DFT results

formula, theory, Hf-N separation at the saddle point for the dissociating bond [angstrom], "absolute value of the transition-state imaginary frequency, frozen slab [cm⁻¹]", net atomic Bader charges summed over the adsorbate in the transition state [e], ΔZPE‡ (forward) [eV]
the reaction Hf(CpH)(NH2)* → Hf(CpH)* + NH2* on Hf/N-terminated HfN(100), rev-vdW-DF2, 3.16, 176, -0.62, -0.01